Computed values

Formula & Space group & Functional & Result & experimental value \\
\hline
Sr$_{2}$Au$_{3}$Sb & Fmmm & DFT (r2SCAN) & unscreened plasma energy of free electrons 3.21 eV; least unscreened plasma energy over polarisations 0.90 eV; lowest plasmon 9.10 eV; plasmonic quality −ε1/ε2 at 633 nm 0.19; sunlight absorbed by an opaque piece 50 %; daylight through a 10 nm film 38 % & - \\
Cs$_{5}$LiFe$_{2}$F$_{12}$ & R$\bar{3}$m & hybrid DFT (HSE06) & sizes of the largest moments within atomic spheres (Fe) 4.09 μB; sizes of the largest moments within atomic spheres (F) 0.10 μB & - \\
PbCrO$_{3}$ & Pm$\bar{3}$m & DFT (r2SCAN) & Curie temperature 243 K; mean field temperature 315 K; Curie Weiss temperature 315 K; magnon bandwidth 123 meV & Curie-Weiss temperature -240 K \\
HgSn$_{2}$I$_{4}$ & R$\bar{3}$m & DFT (r2SCAN) & r2SCAN gap without the coupling 1.81 eV & - \\
AgGaAl5 & P4/mmm & DFT (r2SCAN) & resistivity times mean free path along worst axis 9.71 ×10⁻¹⁶ Ω m² & - \\
PdAu$_{2}$Zn$_{8}$ & Imm2 & DFT (r2SCAN) & interband ε2 (3 eV) 11; interband ε2 (5 eV) 3.8 & - \\
C$_{10}$H$_{8}$Br$_{4}$Cu$_{2}$S$_{8}$ & P2$_{1}$/c & r2SCAN+rVV10 & electrons per atom (filled shells, Br 4p) 5.6; band centre from the Fermi level (filled shells, Br 4p) -2.34 eV & - \\
LaNi$_{2}$Ga$_{2}$ & I4/mmm & DFT (r2SCAN) & colour CIELAB (L*) 79; colour CIELAB (a*) 6; colour CIELAB (b*) 7; colour CIELAB (C*) 9 & - \\
B-type aluminium metaphosphate & - & DFT (r2SCAN) & elastic constant (C46) -1.7 GPa & - \\
Ba$_{5}$CaTe$_{6}$ & C2/m & r2SCAN+rVV10 & mean Bader basin volume (Ba) 29.4 Å³; mean Bader basin volume (Ca) 16.2 Å³; mean Bader basin volume (Te) 55.3 Å³ & - \\
C$_{10}$H$_{12}$Co$_{2}$N$_{2}$O$_{10}$ & P2$_{1}$/c & r2SCAN+rVV10 & mean electron effective mass 21.00 electron masses & - \\
NaCeIn2I6 & R3 & r2SCAN+U & mean Bader charge (Na) 0.88 e; mean Bader charge (Ce) 1.86 e; mean Bader charge (In) 0.67 e; mean Bader charge (I) -0.68 e & - \\
Mn$_{2}$Ti$_{3}$V(PO$_{4}$)$_{6}$ & P1 & r2SCAN+U & field gradient Vzz (V) 7.05 ×10²¹ V/m²; field gradient's asymmetry (V) 0.95; quadrupole coupling size (V) 8.86 MHz; highest NQR line (V) 1.72 MHz & - \\
Y$_{2}$Ni$_{3}$Ge$_{2}$ & C2/m & DFT (r2SCAN) & states at the Fermi level 0.53 per eV per atom & - \\
LaYAg3 & Cmcm & DFT (r2SCAN) & colour CIELAB (L*) 83; colour CIELAB (a*) -4; colour CIELAB (b*) 12; colour CIELAB (C*) 13 & - \\
Ca$_{3}$Ag$_{4}$Ga$_{4}$ & Immm & DFT (r2SCAN) & permittivity at 633 nm (ε1) -11; permittivity at 633 nm (ε2) 9.6 & - \\